Computed values

compound & space group & theory & result \\
\hline
rhombohedral HfRu₂Ir₂Ga₃ & R3m & r2SCAN+rVV10 & magnetic moment 0.00 μB per atom \\
hexagonal Zr₃C₂Cl₂ & P6₃mc & r2SCAN & ratio of the second-greatest to the greatest of the three principal plasma energies 1; share of sunlight that a flat surface absorbs 56 %; transmittance of daylight through a film 200 nm thick 0.00 %; plasmonic quality −ε1/ε2 at 555 nm 0.00; reflectance at 555 nm 29 %; contrast of the reflectance between polarisations at 555 nm 26 points \\